Relaxed structures from a DFT study of these cases:
- bulk polar (Pca21) HfO2; stress-free
- bulk fcc Ag; stress-free
- a shorted capacitor of polar (Pca21) HfO2 (111) between Ag(111) electrodes; 6 cation planes thick, fcc Ag strained to fit the film, abrupt single-domain model

They can include metastable forms, forms that only their symmetry keeps from distorting, and reference structures, such as a clean host or a free molecule. Many lattices were held, and may come from another functional. Learned potentials proposed many of the starting structures, and made any amorphous part.

A periodic stack of film and electrode (35 Ag, 24 Hf and 48 O atoms), relaxed in r2SCAN+rVV10 with its third lattice vector free:
107
Lattice="-3.4706 6.1986 0 -7.2375 0 0 3.1622 2.7109 32.2216" pbc="T T T"
Hf -5.052 3.213 0.044
Hf -8.832 3.286 0.078
O -3.356 1.993 0.521
O -8.942 5.366 0.942
O -6.894 3.01 0.974
O -0.545 0.406 1.735
O -4.537 3.69 1.998
O -6.766 6.2 2.118
O -1.797 3.229 2.275
Hf -3.451 2.021 2.749
O -5.409 1.174 2.812
Hf -7.199 2.123 2.852
Hf -8.58 5.259 2.984
Hf -5.087 5.339 3.073
O -6.858 4.101 3.521
O -1.673 1.224 3.814
O -3.151 5.069 3.897
O -4.012 2.52 4.662
O -7.999 5.808 4.961
O -6.756 2.112 5.07
O -5.269 5.323 5.21
O -1.642 3.275 5.722
Hf -6.935 4.128 5.717
Hf -3.44 4.203 5.805
Hf -1.335 1.17 5.896
Hf -5.076 1.248 5.997
O -3.104 6.196 6.446
O -3.133 0.98 6.838
O -5.145 3.338 6.763
O -7.495 4.624 7.618
O -0.752 1.723 7.886
O -2.985 4.21 8.002
O -5.265 1.223 8.143
Hf -3.17 6.233 8.643
O -5.112 5.38 8.656
Hf -6.913 6.307 8.749
Hf -4.805 3.271 8.831
Hf -1.311 3.35 8.95
O -3.1 2.1 9.381
O -8.625 5.439 9.712
O -6.6 3.089 9.783
O -3.736 6.729 10.556
O -4.22 3.834 10.806
O -6.45 6.3 10.946
O -1.488 3.325 11.095
O -5.111 1.276 11.567
Hf -3.175 2.141 11.578
Hf 0.336 2.206 11.681
Hf -8.274 5.384 11.792
Hf -4.77 5.443 11.881
O -6.562 4.199 12.359
O -1.387 1.352 12.659
O -2.834 5.178 12.734
O -3.748 2.687 13.425
O -7.67 5.963 13.753
O 0.765 2.191 13.855
O -4.974 5.459 14.027
Hf -6.61 4.213 14.502
Hf -3.193 4.308 14.64
Hf -1.038 1.273 14.671
O -1.294 3.453 14.697
Hf -4.769 1.341 14.88
O -2.839 6.342 15.3
O -2.826 1.395 15.546
O -4.909 3.404 15.497
Ag -6.682 5.909 17.067
Ag -2.103 5.189 17.392
Ag -4.657 4.069 17.743
Ag -0.133 3.299 17.998
Ag -2.687 2.225 18.338
Ag -1.65 7.63 18.697
Ag -4.278 6.515 18.96
Ag -7.141 5.681 19.693
Ag -2.565 4.483 19.969
Ag -5.307 3.72 20.383
Ag -0.616 2.522 20.668
Ag -3.36 1.867 21.093
Ag -2.151 6.804 21.423
Ag -4.943 6.114 21.78
Ag -0.309 4.808 22.25
Ag -3.098 4.197 22.648
Ag 1.584 2.911 22.983
Ag -1.239 2.217 23.41
Ag -7.258 7.162 23.688
Ag -2.796 6.537 24.17
Ag -5.366 5.301 24.458
Ag -0.974 4.552 24.971
Ag -3.523 3.289 25.228
Ag 0.948 2.706 25.666
Ag -5.071 7.651 26.095
Ag -0.649 6.919 26.385
Ag -3.199 5.56 26.739
Ag -5.963 5.063 27.163
Ag -1.321 3.76 27.79
Ag -4.108 2.957 27.993
Ag -2.893 7.863 28.205
Ag -5.542 7.347 28.848
Ag -0.851 6.229 29.07
Ag -3.501 5.286 29.46
Ag 0.809 3.985 29.582
O -4.679 7.264 31.036
O -5.076 4.328 31.3
O -0.157 6.929 31.478
O -2.346 3.927 31.574
Hf -4.09 2.726 32.076
O -2.294 8.016 32.051
Hf -4.157 8.88 32.185
